DFT (r2SCAN) run on Sb substituting for Si at the Σ9 (221)[1-10] symmetric tilt grain boundary in fluorite CoSi2, Si-site substitution, d = 2.8 Å from the GB plane, GB area per solute 1.27 nm² (remark: not checked against measurements) finished: E_seg relative to a substitutional site in bulk CoSi2 (negative if bound) = 0.05 eV
DFT (r2SCAN) run on Cl occupying an interfacial Si site in the coincidence-matched Si-terminated CoSi2(111)/β-Si3N4(0001) heterostructure, solute substitution for Si at a distance of 0.5 Å from the interface plane, one solute per 0.49 nm², 4:1 surface-cell coincidence, 0° rotation, strain on Si3N4 -1.2% and -1.2% (remark: not checked against measurements; an idealized interface, with no sites tried inside the Si3N4) finished: E_seg relative to a substitutional site in bulk CoSi2 (negative if bound) = 0.04 eV
DFT (r2SCAN) run on substitutional As on the Si site at the CoSi2(111)/3C-SiC(111) coincidence interface (both sides Si-terminated), on the most open Si position, 1 solute per 1.10 nm², 9:13 surface-cell ratio, 13.9° in-plane rotation, SiC under 1.5% and 1.5% strain (remark: not checked against measurements; an idealized interface, with no sites tried inside the SiC) finished: E_seg relative to a substitutional site in bulk CoSi2 (negative if bound) = -0.72 eV
DFT (r2SCAN) run on Si-site As at the coincidence heterointerface of CoSi2(111) (Si termination) with TaN(0001) (WC prototype, Ta termination), one solute per 0.86 nm² of interface, lattice-matched at 7:12 surface cells with a 10.9° twist, mismatch strain of -2.2% and -2.2% taken up by TaN (remark: not checked against measurements; an idealized interface, with no sites tried inside the TaN) finished: solute segregation energy to the energetically preferred site from a substitutional site in bulk CoSi2 (negative if bound) = -0.41 eV